We ran r2SCAN+SOC on holes in Lu2WO6 (P2/c) (remark: The holes are so heavy that they may hop rather than move in bands, which the calculation assumes) and found that its maximum PF/τ at 300 K is 7.0 ×10¹⁰ W/(m K² s), its maximum PF/τ at 600 K is 7.7 ×10¹⁰ W/(m K² s) and its maximum PF/τ at 900 K is 7.4 ×10¹⁰ W/(m K² s).
When the Cu 2p core level of distrontium cuprate (Immm) (reference: copper, in space group 225) is calculated with DFT (r2SCAN) (remark: Divalent Cu's line probably comes out about 2 eV too low, so even the shift's sign may be wrong), the BE relative to the VBM is 931.98 eV, the core-level shift is -0.72 eV and the final-state screening contribution to the chemical shift is -0.86 eV.
We ran DFT (r2SCAN) on BaMg2IrGa (P4/mmm) and found that its resistivity–mean free path product along the worst axis is 51.7 ×10⁻¹⁶ Ω m².
When a neutral La vacancy in LaInOSe2 (Aem2) (La-rich) is calculated with DFT (r2SCAN), the E_f (unrelaxed) is 13.67 eV.
We ran r2SCAN+rVV10 with HSE06 band edges on the point defect Mg_Cu in copper(I) dicyanamide (Cmcm) (equilibrated with the crystal's decomposition phases) and found that its ΔEf(q = +1) with the Fermi energy at the VBM is -0.77 eV.
We ran HSE06+SOC on electrons in Ge3Si13 (P1) and found that its maximum PF/τ at 900 K is 77 ×10¹⁰ W/(m K² s).
We ran r2SCAN+rVV10 on Cu2HgGeTe2Se2 (Fmm2) and found that its Hg quadrupolar coupling magnitude is 96.5 MHz, its highest NQR transition frequency for Hg is 50.1 MHz and its electric field gradient asymmetry η at the germanium nucleus is 0.43.
When IrAu8 (I4/mmm) is calculated with DFT (r2SCAN), the EFG Vzz (Ir) is 2.79 ×10²¹ V/m², the electric field gradient asymmetry η at the iridium nucleus is 0.00, the Ir quadrupolar coupling magnitude is 55.0 MHz and the highest NQR transition frequency for Ir is 27.5 MHz.
When the 193Ir Mössbauer spectrum of Mg2RhIrO8 (Cmmm) is calculated with DFT (r2SCAN), the iridium quadrupole splitting Δ is 3.25 mm/s, the EFG Vzz (Ir) is 18.6 ×10²¹ V/m² and the electric field gradient asymmetry η at the iridium nucleus is 0.92.
When LiPrO2 (P21/c) is calculated with DFT (r2SCAN), the effective mass of the electron polaron is 3.8 m₀.
When 1L-InSe/1L-PbI2 is calculated with HSE06 with a spin-orbit shift, the calculated band gap of PbI2 is 2.450 eV and the calculated band gap of InSe is 2.388 eV.
We ran DFT (r2SCAN) on the 193Ir Mössbauer spectrum of Y3Mg3Ir2Pt (P-62m) and found that its iridium quadrupole splitting Δ is 2.48 mm/s, its EFG Vzz (Ir) is 16.1 ×10²¹ V/m² and its electric field gradient asymmetry η at the iridium nucleus is 0.00.
We ran r2SCAN with HSE06 band edges on the point defect Ca_i in wollastonite-2M (calcium metasilicate) (in the growth regime where the defect forms most readily) (remark: further charges may be stable) and found that its ΔEf(q = +1) with the Fermi energy at the VBM is -0.37 eV.
When Li2PtAu5 (I4/mmm) is calculated with DFT (r2SCAN), the electric field gradient asymmetry η at the lithium nucleus is 0.09, the EFG Vzz (Pt) is -9.68 ×10²¹ V/m² and the electric field gradient asymmetry η at the platinum nucleus is 0.00.
When R-3 Ba2BiSbO6(01-12) on P4/nmm BaZrN2(001) is calculated with r2SCAN+rVV10, the work of separation (WoS) is 2.52 J/m2, the minimum atom–atom distance between film and substrate is 2.18 angstrom and the interfacial dipole is 2.40 eV.
We ran DFT (r2SCAN) on the 193Ir Mössbauer spectrum of Gd2IrAl4Ge2 (I4/mmm) and found that its iridium quadrupole splitting Δ is 1.80 mm/s, its EFG Vzz (Ir) is 11.7 ×10²¹ V/m² and its electric field gradient asymmetry η at the iridium nucleus is 0.02.